Simulation summary

Al on Sn's site next to F on O's site in rutile SnO2 in P42/mnm (charge 0, atom: F with 2 Sn at 2.17 Å, 1 Al at 2.25 Å and 5 O at 2.62 to 2.80 Å, part of the defect) was studied in r²SCAN ΔSCF (remark: such values missed their lab check, which had only other elements), where its ΔEB(F 1s) relative to F_O (q = +1) equals -0.86 eV, its initial-state F 1s binding-energy shift with respect to the F_O defect with charge +1 equals -0.88 eV and its final-state relaxation contribution to the F 1s BE shift (reference: F on the O sublattice at charge +1) equals 0.02 eV.
Within r²SCAN+rVV10, the band of the antisymmetric deformation of CH3 bonded to N (4 modes per cell) at the reacting site after the step O-H* + O-Hf(C5H5)(NMe2)2* → (O)2Hf(C5H5)(NMe2)* + HNMe2 (earlier: HfCp(NMe2)3 binds at O-H and loses NMe2 as HNMe2) on amorphous SiO2 with a surface OH density of 4.1 nm⁻² (cell covering 1.5 square nanometres) (remark: such values missed their lab check in r2SCAN+rVV10; one small patch, and a learned potential made the glass; the product may have lower forms) is found to have a harmonic freq. (intensity-weighted avg.) of 1489 cm-1 and a harmonic frequency with H replaced by D of 1069 cm-1.
An O atom (bonded to 2 Ga and 1 Zn at 1.85 to 1.96 Å) in a-In–Ga–Zn–O with cation ratio In:Ga:Zn = 1:3:6 (sample 3, generated by quenching, no defect introduced) was studied in LAK on r²SCAN geometries (remark: such values missed their lab check; a learned potential made the glass), where its ¹⁷O QCC (C_Q) equals 4.84 MHz.
The H-F pair (H_i–F_O) in monoclinic hafnium oxide (oxygen site having 3 hafnium neighbours, mean distance 2.08 Å, excess of spin-up over spin-down worth 1 μB at charge +1 and 0 μB at charge 0, charge +1 relaxed to a metastable form) was studied in DFT-r2SCAN (remark: one charge is never the lowest (negative U)), where its total mass-weighted distortion ΔQ (+1/0) equals 3.79 amu^½ Å and its largest single-atom relaxation between charge states +1 and 0 equals 0.86 Å.
Within DFT-PBEsol, a random distribution of interstitial carbon in ruthenium (Ru) in P63/mmc, no. 194 (6.2 defects per 100 lattice sites) is found to have a typical dNN(C–C) of 3.27 Å, a typical separation of C from its nearest Ru neighbour of 1.98 Å and a typical dNN(Ru–Ru) of 2.60 Å.
The reaction Si-CH3 + HCl → Si-Cl + CH4 of one molecule with one Si-CH3 bond in hydrogenated amorphous silicon carbide (SiC:H) with 42% H (modelled as Si40C44H60) (lowest found in a search over such bonds) was studied in r²SCAN on r²SCAN+rVV10 geometries (remark: the same calculation in r2SCAN+rVV10 missed its lab check on reaction energies; the glass is a bond-switching model), where its reaction energy (relative to the gas-phase molecule and pristine glass, by-product in the gas phase, negative if exothermic) equals -1.37 eV.
The Li-Li pair (Li_i–Li_Ga) in wurtzite gallium nitride (charge -1, Cs symmetry, local vibrational mode: the 5th highest of 9 found about its light atoms, in a phonon gap) was studied in DFT-r2SCAN (remark: its lab check passed, but had no case like this; further local modes may be missing), where its mode frequency (harmonic) equals 472 cm-1 and its harmonic wavenumber (⁶Li in place of ⁷Li at both of the defect's Li) equals 481 cm-1.
the reactant complex of the gas-phase reaction MoOF4 + Si(OH)3(Si(OH)3) → MoO(Si(OH)3)F3 + SiF(OH)3 (singlet; second reactant: a molecular model of an oxygen vacancy, which is an Si-Si bond; surface modeled: silica) was studied in PBE0-D3(BJ)//ωB97X-D3(BJ) (remark: not checked against measurements), where its relative enthalpy at 298 K (vs. separated reactants) equals -76.5 kJ/mol.
the reaction H2O* + I* → HI* + OH* on Mo(111) was studied in optB88-vdW//rev-vdW-DF2 (remark: not checked against measurements), where its ΔrE for separately adsorbed species equals 1.36 eV.
Yb-for-Hf substitution at the (010)-plane 180° ferroelectric domain wall in o-phase (Pca2_1) Hf0.5Zr0.5O2 (X2^- mode changes sign across the DW, polar layers unshifted (locally Pbca), [001] layered cation ordering, q = -1, site (0, 0, 0) in the nonpolar reference cell, 1 defect/53 Å² of DW, DW motion by O shifts across the cation plane) was studied in PBEsol on r²SCAN+rVV10 geometries (remark: not checked against measurements), where its DW migration barrier, defect-free, same wall area equals 0.729 eV.
CHCHC(O)CHCC adsorbed on Rh(211) was studied in optB88-vdW//rev-vdW-DF2 (remark: the same calculation in rev-vdW-DF2 missed its lab check), where its E_f [CH4(g)/H2O(g)/H2(g) reference] equals 6.60 eV.
An O atom (neighbours Ga at 1.86 Å (which has 4 O), In at 2.14 Å (4 O), In at 2.14 Å (5 O); 2.61 Å from the defect) at an O vacancy (charge +1; the missing O was bonded to 2 In, 1 Ga and 1 Zn; nearest metals Ga at 1.9 Å, Zn at 2.0 Å, In at 2.2 Å, In at 2.3 Å and Ga at 3.7 Å) in amorphous phase of InGaZnO4 (270 K/ps quench) was studied in HSE06 on r²SCAN geometries (remark: a learned potential made the glass; it may ionize in a larger cell; this form is never the stable one in HSE06), where its spin-up minus spin-down s-electron count in the atomic PAW sphere equals 0.016 electrons and its atomic p spin population (PAW sphere) equals 0.019 electrons.